TaVCN in P-3m1
functional: DFT-LDA
volume: 10 Å³/atom

rhombohedral bismuth(III) telluride
functional: sX-LDA
computed smallest direct gap: 0.646 eV
lab value: smallest direct gap = 0.18 eV

tetragonal ZnCd3Mg2Te6 in P-4m2
functional: vdW-DF3-opt1
volume: 33 Å³/atom

tetragonal CuRh2W in I4/mmm
functional: MACE-MPA-0 (machine-learned potential)
lowest optical phonon at the zone centre (negative if imaginary): 114.3 cm⁻¹

rhombohedral Zn2Be2CdSe5 in R3m
functional: SevenNet-l3i5 (machine-learned potential)
elastic constant C44: 19.79 GPa
Poisson's ratio (Hill average): 0.323
longitudinal speed of sound in a polycrystal: 4.246 km/s
transverse speed of sound in a polycrystal: 2.173 km/s
elastic Debye temperature: 257.4 K

tetragonal InAgAu in P4/nmm
functional: HSE06 hybrid DFT
remark: doubtful: it includes the strain energy of another functional's geometry
formation energy: -0.1 eV/atom

monoclinic ZnCu2SiS2Te2 in C2, +1.5% biaxial strain in the (001) plane, other dimensions held
functional: DFT (PBEsol)
computed smallest direct gap: 0.591 eV

tetragonal NbRbK2O4 in I-4
functional: DFT (PBEsol)
density: 3.002 g/cm³
mean distance to the nearest neighbour: 2.167 Å
lattice constant a: 5.660 Å
lattice constant c: 11.07 Å
mean distance from the Rb site to its 4 nearest neighbours: 2.733 Å

tetragonal Al4CuAg2 in P4/mmm
functional: DFT (PBEsol)
computed band gap: 0.0 eV

KClF6 in R-3
functional: SevenNet-l3i5 (machine-learned potential)
remark: doubtful
formation energy: -1.3 eV/atom

15R-carborundum, -0.8% uniaxial strain along [11-20]
functional: DFT-LDA
computed smallest direct gap: 3.185 eV
lab value: unstrained SiC (3C, F-43m): smallest direct gap = 6.0 eV (298 K)

orthorhombic R-13 (CClF3) in Cmc21, at 6 GPa
functional: HSE06+BSE
binding energy of the lowest direct exciton: 3.489 eV
energy of the lowest bright exciton: 7.265 eV
refractive index at 589 nm with excitons: 1.621

BaCuP in P63/mmc
functional: DFT-LDA
volume: 22 Å³/atom

ZrCoNiSi2 in I-4m2
functional: PBEsol+DMFT
largest lasting moment of a d shell in the paramagnet: 0.386 μB
largest instantaneous moment of a d shell: 1.379 μB
mass enhancement of the quasiparticles: 1.466

tetragonal GaLi2BS4 in I-4
functional: r2SCAN meta-GGA
formation energy: -1.1 eV/atom

trigonal InNi2PdSb in P3m1, at 7.5 GPa
functional: HSE06 hybrid DFT
lowest optical phonon at the zone centre (negative if imaginary): 96.09 cm⁻¹

rhombohedral RuLa2Se in R-3m
functional: HSE06 hybrid DFT
density of states within about 0.2 eV of the Fermi level: 0.283 states/eV per atom

triclinic PbSnCd2Ge2P2As2 in P1
functional: DFT (PBEsol)
density of states within about 0.2 eV of the Fermi level: 0.123 states/eV per atom

PdGa in Pnma, on the lattice of PdSn
functional: HSE06 hybrid DFT
lowest optical phonon at the zone centre (negative if imaginary): 33.85 cm⁻¹

cubic AlB3N4 in P-43m, at 4 GPa
functional: r2SCAN meta-GGA
remark: without LO-TO splitting
highest zone-center phonon frequency: 1057 cm-1

monoclinic palladium diphosphide (PdP2) in C2/c, on the lattice of NiP2
functional: HSEsol
computed smallest direct gap: 1.238 eV

ZnIn2Te2Se2 in C2
functional: DFT (PBEsol)
shear modulus (Hill average): 16.79 GPa
Young's modulus (Hill average): 42.70 GPa
Poisson's ratio (Hill average): 0.272
longitudinal speed of sound in a polycrystal: 3.080 km/s
transverse speed of sound in a polycrystal: 1.725 km/s

cubic RhRuTi2 in Fm-3m
functional: r2SCAN meta-GGA
electron-phonon coupling constant λ: 0.679
electrons' mean free path at 300 K: 3.255 nm

tetragonal Au2BaGe2 in I4/mmm
functional: HSE06 hybrid DFT
volume: 23 Å³/atom

tetragonal Li2NaKSe2 in P4mm
functional: DFT-LDA
remark: doubtful: it includes the strain energy of another functional's geometry
formation energy: -1.2 eV/atom

trigonal BiMgKCl6 in P312
functional: r2SCAN meta-GGA
remark: without LO-TO splitting
highest zone-center phonon frequency: 278 cm-1

tetragonal Ni2ZrSi2 in I4/mmm, +1.5% uniaxial strain along [001]
functional: PET-OMAD-S (machine-learned potential)
energy relative to the unstrained cell: 1.251 meV/atom
uniaxial stress, positive in tension: 1.426 GPa

V2SiMoC4 in P3m1, -0.5% biaxial strain in the (0001) plane
functional: DFT (PBEsol)
remark: without LO-TO splitting
highest zone-center phonon frequency: 749 cm-1

cubic Co4Si3Ge5 in P-43m
functional: r2SCAN meta-GGA
density: 6.861 g/cm³
mean distance to the nearest neighbour: 2.364 Å
lattice constant a: 5.488 Å
mean distance from Si to its 4 nearest neighbours: 2.364 Å
mean distance from Ge to its 4 nearest neighbours: 2.384 Å

Cu2InGaTe4 in I-42m
functional: DFT (PBEsol)
remark: without LO-TO splitting
highest zone-center phonon frequency: 213 cm-1

tetragonal CaSr2SbBr2Cl in P4/mmm
functional: DFT (PBEsol)
formation energy: -1.9 eV/atom

tetragonal AlOsMn in P4/nmm, +1% uniaxial strain along [100]
functional: DFT (PBEsol)
lowest optical phonon at the zone centre (negative if imaginary): 125.1 cm⁻¹